Simulation summary

Task: estimate the SevenNet-0 (machine-learned potential) result for InScO3 (space group C2/m, no. 12).
Answer: volume 13.1 Å³ per atom

Task: estimate the DFT (PBE) result for Ni2SiAs (space group Pmn21).
Answer: volume 13.3 Å³ per atom

Task: estimate the DFT (PBE) result for GeZnO2 (space group Pmn2_1, no. 31).
Answer: volume 13.7 Å³ per atom

Task: estimate the PET-OMat-S (machine-learned potential) result for NiCo2Si6 (space group P-3m1, no. 164).
Answer: volume 12.9 Å³ per atom